Computed values

Calculations on the γ-line for a rigid shift of 1/2[1-10] on the (110) plane of Ir (space group Fm-3m) with RPBE on r2SCAN geometries (remark: not checked against measurements) yield an unstable stacking fault energy γ_usf with relaxation only normal to the slip plane of 1289 mJ/m².
With r2SCAN, we obtain for substitutional S on the W sublattice at the (211) twin boundary in C11b WSi2 (one solute atom per 0.85 nm²) (remark: not checked against measurements) a free-surface minus interface segregation energy per solute atom (Rice-Wang, negative = embrittling), with the most stable site on either fracture surface of -3.33 eV, a change in ideal work of separation per area, solute in its most stable free-surface site on either side of -0.62 J/m^2 and a free surface segregation energy E_seg (bulk WSi2 substitutional reference, solute in its lowest-energy site on either fracture surface, exothermic negative) of -5.69 eV.
With r2SCAN, we obtain for an O atom (of a hydroxyl; neighbours Ga at 1.86 Å (which has 5 O), In at 2.14 Å (5 O); H at 0.982 Å; 0.98 Å from the defect) at interstitial H (charge -1; as a hydroxyl; nearest metals Ga at 2.3 Å, In at 2.8 Å, In at 2.9 Å, In at 3.2 Å and In at 3.3 Å) in InGaZnO4 (amorphous) (remark: such values missed their lab check; a learned potential made the glass; it may ionize in a larger cell; metals trap two of the electrons, and in HSE06 such forms are almost never as stable as charge +1) an oxygen-17 quadrupolar coupling C_Q of 6.57 MHz and an asymmetry parameter of the nuclear quadrupole interaction of 0.73.
Calculations on the F-for-O substitution in amorphous In-Ga oxide with 3 In to every 1 Ga (at an O site originally bonded to Ga at 1.93 Å, In at 2.14 Å, In at 2.16 Å, In at 2.27 Å, Fermi level at the conduction band minimum, against ½F2 and ½O2) with r2SCAN (remark: a learned potential made the glass; not checked against measurements; one site in one model) yield an E^f (q = +1) of -0.99 eV.